Calculated properties

Crystal, Symmetry, System, Method, Remark, Result
bare rutile TiO2(110), -, "ordered monolayer of the thiol C10H5F17S (R-SH → RS* + H*, R = 1H,1H,2H,2H-perfluorodecyl, H* on a surface anion)", BEEF-vdW on rev-vdW-DF2 geometries, "not checked against measurements; sensitive to the slab's thickness; a small difference, which magnifies errors; at one density or more, protons moved, so the layer isn't quite the equation's product", "reaction energy per added molecule (on going from 2.61 to 3.49 per nm², negative if favourable) -1.6 eV"
HfO₂, #29, "F-F pair (F_O–F_O), charge -1, spin 1/2, on the O site with 3 Hf at a mean 2.10 Å and the O site with 4 Hf at a mean 2.18 Å, about C1 symmetry, nucleus: F with 3 Hf at 2.12 to 2.30 Å, 1 F at 2.24 Å and 2 O at 2.32 to 2.43 Å, part of the defect, 3.28 Å from the atom with the most spin", HSE06, this charge is never the stable one; the electron may be partly the host's own, net spin on the atom (in its Voronoi cell) 0.019 electrons; net s spin on the atom (in its PAW sphere) 0.001 electrons; net p spin on the atom (in its PAW sphere) 0.003 electrons
amorphous InGaZnO₄ with 6.9 OH groups/nm², -, "N atom (bonded to 2 C and Hf, and to Ga of the surface) of intact adsorbed HfCp(NMe2)3, surface coverage 0.86 nm⁻²", PBEsol ΔSCF on r²SCAN+rVV10 geometries, "not checked against measurements; one small patch, and a learned potential made the glass; the surface is metastable, as it has a lower form", "core-level N 1s binding-energy shift (relative to N bonded to 2 C and Hf in gaseous HfCp(NMe2)3, a mean over 3 such atoms) 0.32 eV"
non-crystalline Zr₂Al₂O₇, -, "reaction Zr-O + HCl → Zr-Cl + H-O of one molecule with one Zr-O bond, one selected 2.17 Å bond with a low TS and a low product, the attacked Zr bonded to 7 O, the leaving O bonded to 1 Al and 2 Zr at 99° and 138° to the bond", r²SCAN on r²SCAN+rVV10 geometries, the same calculation in r2SCAN+rVV10 missed its lab check on reaction energies; a learned potential made the glass; other bonds change too; the search is unsure in glasses with a metal; the molecule falls apart with no barrier; the attacked bond doesn't fully break, "reaction energy (from the free gas and the empty glass, negative if favourable) 0.07 eV"
reaction of SiHCl₃ with HBr to form SiHBrCl₂ and HCl in the gas phase, -, -, CCSD(T)//ωB97X-D3(BJ), -, reaction enthalpy at 298 K 5.7 kJ/mol
unmodified aluminum (111), -, "ordered monolayer of the thiol C11H24OS (R-SH → RS* + ½ H2, R = 11-hydroxyundecyl)", rev-vdW-DF2, "not checked against measurements; a thicker slab binds a little more weakly; a small difference, which magnifies errors", "reaction energy per added molecule (on going from 3.63 to 4.15 per nm², negative if favourable) -2.0 eV; reaction energy per added molecule (on going from 4.15 to 4.84 per nm², negative if favourable) -1.7 eV"
Pt(111) (clean surface), -, "surface Pt atom (bonded to H and 9 Pt, and to B of the adsorbate; 0.1 Å above the adsorbate-free surface's top heavy atom; one of 2 alike) beside reacted B2H6 (split into B2H3 (on Pt) and 3 × H (on Pt)), surface coverage 0.94 nm⁻²", r²SCAN+rVV10, other products may be lower, bond length Pt-H 1.86 Å; shortest bond length Pt-Pt 2.77 Å; longest bond length Pt-Pt 2.88 Å; bond length Pt-B (to the adsorbate) 2.09 Å
regular Si-N bond close to the interface between nitrided SiO₂ and polar-face 4H-SiC, -, "1.2 Å into the 4H-SiC from interface 2, the C face, (000-1), of 4H-SiC against nitrided SiO2, total charge 0, reaction: among the atoms of Si-N + H2O, a step that breaks O-H and forms N-H and Si-O", r²SCAN, one path at one site in one model; a more direct path may be much lower; not checked against measurements, energy of the transition state relative to the neutral site alone and H2O in the gas 1.38 eV
monolayer HfSe2 on a polar monolayer of α-In2Se3-type Al2Se3, -, "1×1 on 1×1 cells, the polar layer strained to fit, the polar layer's dipole towards HfSe2, which lies on its fourfold side", HSE06 on r²SCAN+rVV10 geometries, not checked against measurements, calculated band gap 0.38 eV
Ta₂AlC, #194, "vacancy-assisted Sn migration, substitutional on the Al site, paired with V_Al", RPBE on r²SCAN geometries, not checked against measurements, solute-vacancy binding energy (positive if they attract) 0.28 eV
MgO, Fm-3m, "Nb on Mg's site, charge +2, spin 1/2, about D4h symmetry, nucleus: Nb with 6 O at 2.00 to 2.09 Å, part of the defect and with the most spin", HSE06, "transition-metal guests' couplings missed their lab check; much of the isotropic part may be the PAW potential's error; the PAW potential put a test molecule's isotropic part far off; the orbital term is left out, and may be large", principal ⁹³Nb hyperfine value (smallest in size) -154 MHz; principal ⁹³Nb hyperfine value (middle in size) -154 MHz; principal ⁹³Nb hyperfine value (largest in size) -476 MHz; core-polarization part of the isotropic ⁹³Nb hyperfine coupling -48.7 MHz
diamond (Fd-3m) with Tl on 1.56% of the C sites (2.8×10²¹ cm⁻³), -, "periodic array of neutral dopants, at the undoped r2SCAN lattice, no spin-orbit coupling", TASK on r²SCAN geometries, not checked against measurements; the valence band edge is ill-defined, calculated mean energy of the second-lowest majority-spin impurity band in the gap (above the valence band edge) 0.80 eV; calculated bottom of the second-lowest majority-spin impurity band in the gap (above the valence band edge) 0.61 eV; calculated top of the second-lowest majority-spin impurity band in the gap (above the valence band edge) 1.16 eV; filling of the second-lowest majority-spin impurity band in the gap 99 %; share on Tl of the second-lowest majority-spin impurity band in the gap 24 %; share on Tl's neighbors of the second-lowest majority-spin impurity band in the gap 35 %
"aqueous-phase oxidation of SiH₂-Si at its Si-Si bond (edge site, H-passivated Si10 cluster, (100) model) by peracetic acid with HF", -, "3 extra explicit H2O, preassociated etchant at 1 mol/L, multistep oxidation", PBE0-D3(BJ)/SMD//B3LYP-D4, this method missed its lab check, "Gibbs energy of the reactant complex relative to the separated reactants (25 °C) 20.3 kJ/mol; Gibbs energy of the first transition state relative to the separated reactants (Si-O forms, 25 °C) 111.0 kJ/mol; Gibbs energy of the intermediate relative to the separated reactants (adduct, 25 °C) 97.1 kJ/mol; Gibbs energy of the second transition state relative to the separated reactants (Si-O forms, Si-Si breaks and O-O breaks, 25 °C) 110.5 kJ/mol; Gibbs energy of the product complex relative to the separated reactants (25 °C) -422.8 kJ/mol"
In-Ga-O in the amorphous phase (In:Ga at. ratio 1:1), -, "O atom (bonded to 2 In and 1 Ga at 1.84 to 2.20 Å), quenched sample no. 6, free of defects", LAK on r²SCAN geometries, such values missed their lab check; a learned potential made the glass, quadrupole coupling C_Q of ¹⁷O 5.54 MHz
amorphous In-Ga-Zn oxide (In:Ga:Zn = 2:1:3), -, "Zn atom (bonded to 4 O at 1.95 to 2.13 Å), defect-free, quenched sample 5", LAK on r²SCAN geometries, such values missed their lab check; a learned potential made the glass, quadrupole coupling C_Q of ⁶⁷Zn 22.3 MHz
gas-phase ion-pair formation e⁻ + Sb(OH)(OiPr)2 → Sb(OH)(OiPr)⁻ + OiPr⁺ (rearranged) + e⁻, -, -, ωB97M-V//ωB97X-D3(BJ), not checked against measurements, thermochemical threshold energy at 0 K 7.73 eV
the reaction Ru(CO)2* → Ru(CO)* + CO* on Ru/Si-terminated CsCl-type RuSi(110) precovered with 8.2 SiCl per nm², -, 0.97 nm² cell, rev-vdW-DF2, "this method missed its lab check on clean surfaces' barriers; the surface itself rearranges; the layer rearranges into a higher form than its reference, and a lower one may exist; the layer has a lower arrangement that the search missed; the barrier may be too high, as the path starts above the reactants' lowest state; the search may have missed a lower arrangement of the layer; the layer is metastable; no saddle was found on the path", energy of the proposed path's top above the adsorbed reactant 0.73 eV
hexagonal La₂O₃, -, "Hf-Hf pair (Hf_La–Hf_La), charge -1, spin 1/2, about C1 symmetry, nucleus: La with 7 O at 2.37 to 3.10 Å, with the most spin", HSE06, this charge is never the stable one; the cell is far too small for this state, net spin on the atom (in its Voronoi cell) 0.136 electrons; net s spin on the atom (in its PAW sphere) 0.002 electrons; net p spin on the atom (in its PAW sphere) 0.005 electrons; net d spin on the atom (in its PAW sphere) 0.053 electrons; net f spin on the atom (in its PAW sphere) 0.013 electrons
*HN(CH₃)₂ → *N(CH₃)₂ + *H on the Al/Ru-terminated RuAl(110) facet, -, -, RPBE//rev-vdW-DF2, not checked against measurements, reaction energy (each species adsorbed separately) 0.27 eV
BiSbTe₃, #10, "substitutional Zn on the Bi site, atomically ordered alloy, growth limit most favourable to defect formation, zinc and bismuth chemical potentials of -1.07 and -0.67 eV, respectively, measured from the elements", r²SCAN+rVV10 with HSE06 band edges, an unsure finite-size correction; not checked against measurements, formation energy with Fermi level at valence band top (charge +1) 1.29 eV; formation energy with Fermi level at valence band top (charge -1) 0.68 eV; formation energy with Fermi level in mid gap 0.38 eV
Ga-Zn-O in the amorphous phase (Ga:Zn at. ratio 1:1), -, "Zn atom (bonded to 4 O at 1.87 to 2.28 Å), quenched sample no. 4, free of defects", LAK on r²SCAN geometries, such values missed their lab check; a learned potential made the glass, quadrupole coupling C_Q of ⁶⁷Zn 37.7 MHz
amorphous In-Ga-Zn oxide (In:Ga:Zn = 3:2:1), -, "O atom (bonded to 2 In, 1 Ga and 1 Zn; 3.53 Å from the defect) at an O vacancy with one H 6.8 Å away (charge +1; as H on metal; the missing O was bonded to 2 In, 1 Ga and 1 Zn; the metals nearest to the vacant site are Zn at 1.9 Å, In at 1.9 Å, Ga at 2.3 Å, In at 2.5 Å and In at 3.4 Å)", LAK on r²SCAN geometries, such values missed their lab check; a learned potential made the glass; includes a lasting rearrangement of the glass, quadrupole coupling C_Q of ¹⁷O 2.01 MHz
"hydroxylated α-Al2O3(0001), with 15.3 bridging OH per nm²", -, "C atom (in a molecule with no bond to the surface; bonded to 3 H and Hf) of intact adsorbed Hf(MeCp)2Me(OMe), coverage 0.73 per nm²", r²SCAN ΔSCF on r²SCAN+rVV10 geometries, not checked against measurements, core-level C 1s binding-energy shift (relative to C bonded to 3 H and Hf in gaseous Hf(MeCp)2Me(OMe)) -0.55 eV; initial-state part of the C 1s shift (relative to C bonded to 3 H and Hf in gaseous Hf(MeCp)2Me(OMe)) 0.06 eV; final-state (screening) part of the C 1s shift (relative to C bonded to 3 H and Hf in gaseous Hf(MeCp)2Me(OMe)) -0.61 eV
clean Si(100)-p(2×2) buckled-dimer surface after addition of 6.8 HBr per nm², -, "recoil ejection of SiBr3(SiH) from the surface, 1.18 nm² cell, 0 K, one simulation of a 7.341 eV kick along the outward normal to the whole SiBr₃(SiH) unit, which is anchored by 2 Si-Si bonds and whose Si sits 3.10 Å below the top atom", r²SCAN molecular dynamics, -, kinetic energy of the SiBr3(SiH) along the normal (at 24.99 fs) 6.50 eV; kinetic energy of the SiBr3(SiH) along the normal (at 49.19 fs) 5.20 eV; kinetic energy of the SiBr3(SiH) along the normal (at 79.99 fs) 3.69 eV; kinetic energy of the SiBr3(SiH) along the normal (at 115.19 fs) 2.13 eV; kinetic energy of the SiBr3(SiH) along the normal (at 172.39 fs) 0.57 eV; kinetic energy of the SiBr3(SiH) along the normal (at 293.39 fs) 0.18 eV